First-principles data

formula  space group  case  measured  method  calculated E_g [eV]
Ca4SbTe2Cl  I4/mmm, tetragonal  -  -  r2SCAN50  4.09
RuSe2  Pa-3  -  band gap 0.9 eV  HSE12  1.62
HfPd2Si  P63/mmc  -  -  HSE06  0.00
Ga4Pt2AlSr  Amm2, orthorhombic  in the unit cell of SrMgPt2Ga4  -  r2SCAN  0.00